monoclinic SnPbS2 in P21/c, no. 14, freestanding sheet, 3 layers by r2SCAN+rVV10 -> cleaving energy 0.55 J m-2
tetragonal ordered Ta0.5Nb0.5Ru2Co in P4/mmm, no. 123, neutral vacant Ru site, 32-atom cell by HSE06 -> electronic density of states near the Fermi level (within about 0.4 eV) 0.752 states/eV per atom
rhombohedral Al3VZr2 in R-3m, no. 166, neutral vacant vanadium site, 24-atom cell, from the pure elements by r2SCAN+D3(BJ)-ATM+SOC (remark: doubtful: it includes the strain energy of another functional's geometry) -> E_f 1.91 eV
rhombohedral PtN2O2 in R-3m, no. 166, substitutional Ni impurity at the Pt site, 1 in 7 by rVV10 -> calculated maximum gap around the Fermi energy 0.884 eV, calculated energy gap between occupied and unoccupied states 0.666 eV